Calculated properties

Within DFT (r2SCAN), UZnGe2 in #123 is found to have a largest atomic magnetic moment of 2.02 μB, a spontaneous magnetization of 0.00 T, an unsigned degree of spin polarisation at E_F of 0.00 % and an energy of the lowest non-ferromagnetic order relative to the ferromagnetic state of -94 meV per magnetic atom.
the (10-12) lonsdaleite elemental silicon surface was studied in DFT (r2SCAN), where its specific surface energy equals 1.69 J m⁻². In the lab, Si (Fd-3m) shows a surface energy of 1.24 J/m².
Within DFT (r2SCAN), PaMgPt2 in Fm-3m is found to have a theoretical density of 13.80 g/cm3, an energy relative to the most stable decomposition products of 56 meV atom⁻¹, an atomization energy per atom of 5.77 eV atom⁻¹ and a D(E_F) of 0.70 per eV per atom.
Within DFT (r2SCAN), the O interstitial in Hf3AlC2 MAX phase is found to have an O binding energy (one added atom) of 4.38 eV, a ΔV_rel(O_i) of 7.4 Å3 and a change in the cell's net magnetic moment due to a single oxygen interstitial of 0.00 μB.
Within a search for hops corrected in HSE06 (with a learned potential, which alone relaxed some or all structures), Ba3ZrTi2O9 in #164 (ion: O, by: vacancy, directions: 3) (remark: here with no correction for the supercell's size) is found to have an O vacancy migration barrier for 3D diffusion (HSE06) of 1.17 eV.
Within DFT (r2SCAN), HoPd5Si in #123 (remark: 4f levels left out) is found to have a calculated VBM–CBM gap of 0.00 eV.
Within DFT (r2SCAN), Zr3CoGa3 in #63 is found to have a ΔH_f of -0.57 eV atom⁻¹.
Within DFT (r2SCAN), the (20-23) Mn2Fe3Ge surface in #194 is found to have a specific surface energy of 1.79 J m⁻².
the (20-1) Sr3GaGe3 surface in #12 was studied in DFT (r2SCAN) (remark: on (20−1), O next to Sr, H to Ge and Sr), where its ΔE‡_diss(H2O*, r²SCAN) equals 0.24 eV, its adsorption energy ΔE_ads of H2O dissociated into neighboring fragments, calculated with r2SCAN equals -1.34 eV and its DFT-r2SCAN transition-state energy for bond cleavage in H2O equals -0.562 eV.
Within RPBE, the (111) Ti6Pt7Al16 surface in #225 is found to have an E_ads(H) from RPBE of -1.204 eV.
the (0001) NiCu8 surface in #164 was studied in DFT (r2SCAN), where its specific surface energy equals 1.58 J m⁻².
Within r2SCAN+rVV10, Cu2CrSe4 in #111 is found to have a ΔH_f of -0.29 eV atom⁻¹.
Ca3Ga2P4 in #15 was studied in DD-RSH-CAM with spin-orbit coupling, where its calculated DD-RSH-CAM direct–fundamental gap difference E_g,dir − E_g equals 0.10 eV.
Within r2SCANh, Ba16Zr12Ti3SiO48 in #107 is found to have a magnetic moment of 0.00 Bohr magnetons per atom.
Within DFT (r2SCAN), Sc3Hf2Sb3 in #193 is found to have an elongation of the crystal's equilibrium form of 1, a flatness of the minimum-surface-energy crystal shape of 1.013, a fraction of the Wulff shape covered by the predominant {hkl} family of 38 %, an area-weighted mean surface energy from the Wulff construction of 1.27 J m⁻², a formation energy E_f of 5 nm NPs of -0.596 eV atom⁻¹ and a Wulff crystal sphericity of 0.96.
Within DFT (r2SCAN), the (10-1) NaZnGe surface in #14 is found to have a specific surface energy of 0.50 J m⁻².